DD-PBE0 on r2SCAN geometries gives an extra Mg atom in amorphous Si3N4 (charge +2, Fermi level at mid-gap, mean over cells' lowest sites) (remark: not checked against measurements; a learned potential made the glass; the guest binds to a flaw of the glass in some cells) a solution energy referenced to the isolated Mg atom of -2.12 eV.

PBEsol on r2SCAN geometries predicts that W_Ta in tantalum carbide (Fm-3m) (remark: not checked against measurements) has a defect formation energy of dissolved W, chemical potentials fixed by bulk W and bulk Ta of 1.74 eV.

optB86b-vdW on r2SCAN geometries gives Ir_Al in copper dialuminide (I4/mcm) (element-rich limits at μi = μi(pure element) or where a vacancy formation energy reaches zero, other compounds neglected) (remark: not checked against measurements) a heat of solution of bulk iridium at the Cu-rich limit of -0.42 eV and a heat of solution of bulk iridium at the Al-rich limit of -0.18 eV.

RPBE on rescaled r2SCAN geometries gives interstitial N in Rh (Fm-3m) (most stable site, N next to 6 Rh, N taken from NH3 with release of H2) (remark: the same calculation in r2SCAN missed its lab check on heats of solution) a solution energy without ZPE correction of 2.76 eV and a ZPE-corrected solution energy (ZPE from r2SCAN) of 2.35 eV.

DFT (r2SCAN) predicts that F trapped at a vacancy of Ir in IrO2 (P42/mnm) (F next to 2 Ir and 1 O, host O displaced off the lattice sites, including the vacancy's formation, F taken from F2 gas, removed Ir referred to the pure element) (remark: not checked against measurements) has a solution energy without ZPE correction of 4.40 eV and a dissolution energy including zero-point vibrational energy of 4.43 eV.

DD-PBE0 on r2SCAN geometries predicts that an extra Sc atom in amorphous Si3N4 (charge 0, mean over cells' lowest sites) (remark: not checked against measurements; a learned potential made the glass; the guest binds to a flaw of the glass in some cells; charge or spin leaves the guest in some cells; the glass settled further in some cells) has a solution energy referenced to the isolated Sc atom of -4.97 eV.

r2SCAN+rVV10 on rescaled r2SCAN geometries predicts that O_i in pentatitanium trisilicide (P63/mcm) (energetically favored site, oxygen surrounded by 6 Ti, supplied by H2O decomposition giving off H2) (remark: not checked against measurements) has a solution energy without ZPE correction of -3.39 eV and a ZPE-corrected solution energy (ZPE from r2SCAN) of -3.63 eV.

DFT (r2SCAN) gives an extra Cu atom in amorphous GeS2 (charge +1, Fermi level at mid-gap, mean over cells' lowest sites) (remark: not checked against measurements; a learned potential made the glass; the guest binds to a flaw of the glass in some cells) a dissolution energy relative to bulk Cu of 0.18 eV and a solution energy referenced to the isolated Cu atom of -3.72 eV.

r2SCAN+rVV10 predicts that one NH3 molecule in low-density amorphous SiO2 network (lowest-energy site in one cell, centered 2.39 Å from the nearest atom of the pristine glass, shortest contact N–Si 1.98 Å) (remark: not checked against measurements; the glass is a bond-switching model) has a solution energy (relative to the free gas, negative if bound) of -0.82 eV and a zero-point energy (ZPE) contribution to the energy of solution of 0.17 eV.

PBEsol on r2SCAN geometries gives interstitial Al in amorphous Cu50Ta50 (relaxed from the largest voids, site-averaged) (remark: not checked against measurements; a learned potential made the glass) a dissolution energy relative to bulk Al of -0.25 eV and a transition-state solution energy for the easiest hop, relative to bulk aluminum of 0.84 eV.

RPBE on r2SCAN geometries gives Mn_Zr in zirconium nitride (Fm-3m) (remark: not checked against measurements) a defect formation energy of dissolved Mn, chemical potentials fixed by bulk Mn and bulk Zr of 2.90 eV.

PBE0-D3(BJ) on r2SCAN+rVV10 geometries gives one H2O molecule in SiN:H (amorphous, H content 20 at.%, model Si44N62H26) (most favorable site in one cell, center to nearest glass atom 2.06 Å before insertion, shortest contact after insertion 1.69 Å for H–H) (remark: not checked against measurements; the glass is a bond-switching model; for the intact gas, which may also react with the glass) a solution energy (relative to the free gas, negative if bound) of -0.65 eV.

PBEsol on r2SCAN geometries predicts that an extra In atom in amorphous Al3O3N (charge +1, Fermi level at mid-gap, mean over cells' lowest sites) (remark: not checked against measurements; a learned potential made the glass) has a dissolution energy relative to bulk In of 1.32 eV and a solution energy referenced to the isolated In atom of -1.40 eV.

HSE06 on r2SCAN geometries gives an extra Au atom in hydrogenated amorphous silicon, with 10% H (charge -1, Fermi level at mid-gap, mean over cells' lowest sites) (remark: not checked against measurements; a learned potential made the glass) a solution energy referenced to the isolated Au atom of -3.24 eV.

RPBE on r2SCAN geometries gives W_i in tantalum aluminum carbide (Ta2AlC) (P63/mmc) (remark: not checked against measurements) a dissolution energy of W, referenced to bulk W of 3.11 eV.

r2SCAN+rVV10 on r2SCAN geometries gives one excess Co atom in hydrogenated a-SiN at 20 at.% H (charge +2, Fermi level at the gap centre, ⟨lowest-energy site⟩ averaged over the simulation cells) (remark: not checked against measurements; the glass is a bond-switching model; the glass settled further in some cells; the guest binds to a flaw of the glass in some cells) a dissolution energy relative to bulk Co of 2.94 eV and a solution energy referenced to the isolated Co atom of -1.95 eV.